Computed values

ωB97X-D3(BJ) gives the gas-phase protolysis Ta(NH2)2Cl3 + NH3 → Ta(NH2)3Cl2 + HCl an internuclear separation of the reacting Ta–Cl bond in the first reactant of 2.33 Å, a Ta–Cl Mayer bond order in the first reactant (reacting bond) of 1.06, a Hirshfeld partial charge on the Ta atom of the first reactant of 0.67 e, a separation between the H and N atoms of the second reactant's reacting bond of 1.01 Å and a Mayer bond order in reactant 2 of the H–N bond involved in the reaction of 1.00.
r²SCAN on HSE06 geometries gives a nearest-neighbor C_Si–F_C pair in 4H-carborundum (4H polytype, charge +2, spin 1/2, on the hexagonal site of Si and the quasi-cubic site of C, about Cs symmetry, nucleus: F with 2 Si at 1.89 Å, part of the defect, 2.7 Å from the atom with the most spin) a spin density integrated over the atom's Voronoi cell of 0.027 electrons.
PBEsol at r²SCAN's lattice predicts that Al on Y's site in cubic Y2O3 [Ia-3] (charge +2, C2 symmetry, local vibrational mode: the highest of 2, mainly a stretch of O-Al) (remark: its lab check passed, but had no case like this; may lie within the host's longitudinal optical band) has a harmonic wavenumber ν̃ of 603 cm-1.
r2SCAN gives a near-interface V_As plus H for Al₂O₃ on As-terminated In₀.₅Ga₀.₅As(001) (1.1 Å deep in In₀.₅Ga₀.₅As, interface 1, top As-terminated In₀.₅Ga₀.₅As(001)/Al₂O₃ interface) (remark: one site in one model; this method missed its lab check) a Ga-H bond length, charge state +2 of 1.586 Å, a harmonic ν(Ga-H) at charge state +2 of 1748 cm-1, an anharmonically corrected Ga-H stretching frequency, q = +2 of 1664 cm-1, a harmonic ω(Ga-D) at charge state +2 of 1245 cm-1 and an anharmonic fundamental Ga–²H stretch wavenumber, charge state +2 of 1202 cm-1.
optB88-vdW//rev-vdW-DF2 gives an adlayer of CO on Al/Cu-terminated θ-CuAl2(101) (1.41 nm² cell) (remark: not checked against measurements) an average chemisorption or physisorption energy per adsorbate at 0.7 per nm², negative if bound of -0.67 eV and an average chemisorption or physisorption energy per adsorbate at 4.3 per nm², negative if bound of -0.88 eV.
DD-r²SCAN predicts that a nearest-neighbor Mg_Si–P_Si pair in β-trisilicon tetranitride (lowest-energy structure taken separately for each charge) (remark: not checked against measurements) has a relaxation volume of the defect with charge -1, electron chemical potential at the VBM of 6.1 Å3, a relaxation volume ΔV_rel of the -1 charge state, Fermi energy at the conduction band edge of 3.9 Å3, a change in formation energy per unit tensile biaxial strain in the (001) plane for charge state -1 with the Fermi level at the valence band maximum of -110 meV/%, a strain derivative of the defect formation energy for uniaxial stress along [100] (tensile strain positive), charge state -1, EF at the VBM, minimum over defect orientations of -57 meV/% and a maximum strain derivative of the defect formation energy over orientations, uniaxial tension along [100], charge state -1, Fermi level at the VBM of -10 meV/%.
harmonic transition-state theory on rev-vdW-DF2 gives the reaction Ir(C2H4)2(Cp)* → Ir(C2H4)2* + (Cp)* on Ir(211) precovered with 1.6 (Cp) per nm² (1.82 nm² surface supercell) (remark: this method missed its lab check on clean surfaces' barriers; an adsorbate's ring lies on the surface, and has nearly left its metal; the barrier may be too high, as the path starts above the reactants' lowest state; the saddle has no imaginary mode on a rigid slab; may be too fast, as any rise to the separated fragments isn't counted) a log10(kf/s⁻¹) at 200 °C of 10.9, a log10(kf/s⁻¹) at 300 °C of 11.2 and a log10(kf/s⁻¹) at 400 °C of 11.5.
PBEsol on HSE06 geometries predicts that a nearest-neighbor Ta_Hf–V_O pair in ordered Hf₀.₅Zr₀.₅O₂ [Pc, no. 7] (polar orthorhombic phase, Hf and Zr in alternate (001) planes, charge -2, spin 1/2, on the O site with 1 Hf and 2 Zr at a mean 2.11 Å, about C1 symmetry, nucleus: Zr with 6 O at 2.16 to 2.46 Å and 1 Ta at 2.83 Å, 2.83 Å from the atom with the most spin) (remark: hardly checked against measurements for such a metal; the isotropic part is numerically unsure by about 3 MHz; the isotropic part lacks core polarization) has an isotropic ⁹¹Zr HFCC of 20.0 MHz.
LAK on r²SCAN geometries predicts that an O atom (bonded to 2 In and 1 Ga; to 3 In and 1 Ga without the defect; 2.82 Å from the defect) at interstitial H (charge -1; as a hydroxyl; nearest metals Ga at 2.4 Å, In at 2.5 Å, In at 2.8 Å, In at 3.0 Å and In at 3.6 Å) in a-In–Ga–Zn–O with cation ratio In:Ga:Zn = 3:2:1 (remark: such values missed their lab check; a learned potential made the glass; it may ionize in a larger cell; metals trap two of the electrons, and in HSE06 such forms are almost never as stable as charge +1; the sign means little, as η is near 1) has a ¹⁷O quadrupolar coupling constant C_Q of -2.62 MHz.
HSE06 on r²SCAN geometries predicts that an O atom (bonded to 2 Ga and 1 Zn; 3.41 Å from the defect) at an O vacancy (charge 0; the missing O was bonded to 1 Ga and 3 Zn; nearest metals Zn at 1.4 Å, Ga at 1.6 Å, Zn at 2.4 Å, Zn at 2.6 Å and Zn at 3.3 Å) in a-In–Ga–Zn–O with cation ratio In:Ga:Zn = 1:3:6 (remark: such values missed their lab check; a learned potential made the glass; includes a lasting rearrangement of the glass) has a ¹⁷O quadrupolar coupling constant C_Q of 5.65 MHz.
r2SCAN gives ordered In-for-W substitution (1 per 16 W sites) in W (wolfram) [Im3̄m, no. 229] (W₁₅In (Pm-3m), neutral cell, [100] uniaxial tension with lateral and shear stresses relaxed) a σ_true (tension, ε = 1%) of 3.65 GPa, a σ_true (tension, ε = 2.5%) of 8.64 GPa, a σ_true (tension, ε = 5%) of 15.6 GPa, a σ_true (tension, ε = 7.5%) of 20.4 GPa, a σ_true (tension, ε = 10%) of 22.9 GPa and a σ_true (tension, ε = 12.5%) of 24.1 GPa.
r2SCAN gives an In atom (bonded to 5 O; 3.80 Å from the defect) at interstitial H (charge +1; as a hydroxyl; nearest metals In at 2.5 Å, In at 2.7 Å, In at 2.9 Å, In at 3.0 Å and In at 3.1 Å) in a-In-Ga-O (cation ratio In:Ga = 3:1) (remark: such values missed their lab check, which had only other elements; a learned potential made the glass) a ¹¹⁵In quadrupole coupling C_Q (eQV_zz/h) of -248 MHz and an EFG tensor asymmetry of 0.74.
optB88-vdW//rev-vdW-DF2 gives MoOF₄* → MoOF₃* + F* on Mo(110) precovered with 7.1 CH₃/nm² (1.12 nm² surface supercell) (remark: the same calculation in rev-vdW-DF2 missed its lab check on clean surfaces' barriers; the barrier may be too high, as the path starts above the reactants' lowest state; the layer rearranges into a higher form than its reference, and a lower one may exist) a change in transition-state energy from the clean surface, with both energies relative to the gas of 2.03 eV.
dielectric-dependent range-separated hybrid r²SCAN predicts that Cl_ads on free-standing monolayer puckered GeSe (remark: such values missed their lab check) has a transition level (1+/1-) above Ev of 0.97 eV, a transition level (1+/1-) below Ec of 1.68 eV and an ε(+1/-1) − E_vac of -4.54 eV.
HISS gives In on P's site in zinc-blende InP [F-43m] (net spin 2 μB at charge +2 and 3 μB at charge +1) (remark: the spin is unsure; from an extrapolated curve; such barriers missed their lab check, and real ones can be far lower) an electron capture barrier Eb (classical, CCD, initial charge state q = +2) of 0.25 eV.
PBEsol ΔSCF on r²SCAN geometries gives a nearest-neighbor Ca_Hf–S_O pair in baddeleyite-type hafnium(IV) oxide (charge +2, on the O site with 3 Hf at 2.04 to 2.14 Å, atom: Ca with 6 O at 2.13 to 2.34 Å and 1 S at 2.82 Å, part of the defect) (remark: such values missed their lab check, which had only other elements) a Ca 2p binding energy minus that of calcium substituting for hafnium in charge state -2 of 1.70 eV.
rev-vdW-DF2 predicts that the reaction (CH3)3CNH2* → CH3C(CH2)(CH3)NH2* + H* on Ru(0001) precovered with 9.8 O per nm² (1.02 nm² cell) (remark: this method missed its lab check on clean surfaces' barriers) has an activation barrier relative to the adsorbed reactant of 0.82 eV and a change in transition-state energy from the clean surface, with both energies relative to the gas of 0.00 eV.
transition-state theory on RPBE//r²SCAN+rVV10 gives the etch step (*Ge)GeCl3 → *GeCl + GeCl2(g) (GeCl2 leaving; once the site has reacted with 2 HCl) on Ge(100)(2×1) with two H atoms per dimer (one on each Ge) (1.28 nm² supercell) (remark: r2SCAN+rVV10 missed its lab check on barriers) a decadic logarithm of the rate coefficient in s⁻¹ for passage over the barrier at 25 °C of 3.1, a decadic logarithm of the rate coefficient in s⁻¹ for passage over the barrier at 250 °C of 7.5 and a decadic logarithm of the rate coefficient in s⁻¹ for passage over the barrier at 600 °C of 9.9.
r2SCAN predicts that Ir_Si in zinc-blende Si₀.₅Ge₀.₅ [F4̄3m, no. 216] (ordered compound, not a random alloy, M_tot(q = 0) = 1 μB, M_tot(q = -1) = 0 μB) (remark: the same atoms are lower as another defect; the spin is unsure) has a ΔQ in the one-dimensional configuration coordinate diagram (0/-1) of 2.99 amu^½ Å and a maximum ionic displacement between the 0 and -1 charge states of 0.13 Å.
r²SCAN on HSE06 geometries gives a nearest-neighbor Mg_B–Hᵢ pair in BN (boron nitride) [F4̄3m, no. 216] (q = +1, S = 1/2, approximate Cs symmetry) (remark: probably depends on the cell's size) a total boron spin population of -0.02 electrons, a total hydrogen spin population of 0.00 electrons, a total magnesium spin population of 0.02 electrons and a total nitrogen spin population of 1.00 electrons.
ωB97M-V//ωB97X-D3(BJ) predicts that the bimolecular oxidative-addition reaction between RhCl₃(g) and H₂S(g) producing RhH(SH)Cl₃(g) (remark: this method missed its lab check on activation energies; a ground state's spin is unsure) has an enthalpy of activation at 298 K (triplet pathway, from separated reactants) of 31.6 kJ/mol.
LC-ωPBE-D3(BJ)/SMD//B3LYP-D4 gives the aqueous cleavage of the Si-N bond of Si(SiH3)2(NH2)-NHSiH3 (a cluster model of silicon-rich nitride) by OH⁻ (3 further explicit waters, etchant at 1 mol/L, associative path) (remark: this method missed its lab check) a relative Gibbs energy of intermediate 3 (adduct, 25 °C, separated reactants = 0) of 26.5 kJ/mol, a ΔG(INT4) vs. separated reactants (adduct, 25 °C) of 46.2 kJ/mol, a Gibbs energy of the fifth transition state relative to the separated reactants (2 Si-N bonds break and H transfer, 25 °C) of 50.5 kJ/mol and a free energy of the product complex with respect to the isolated reactants at 25 °C of -18.8 kJ/mol.
dielectric-dependent range-separated hybrid r²SCAN gives Ni on W's site beside a vacancy of S in free-standing monolayer 2H-WS2 (remark: a charge is only barely stable) a ground-state charge for electron chemical potential at midgap of 0.00 e, a most positive stable charge state of 1 e and a q_min (stable charge states) of -2 e.
r2SCAN predicts that a freestanding 1.14-nm-thick (110)-oriented thin film of WSi₂ (tungsten silicide) [I4/mmm, no. 139] (5 atomic planes, ordered array of 5.6 F adatoms per nm² on the upper surface) (remark: not checked against measurements; magnetic here, unlike the bulk, perhaps spuriously) has an adsorption energy per F atom relative to ½ F₂ (negative = bound, no ZPE) of -3.78 eV.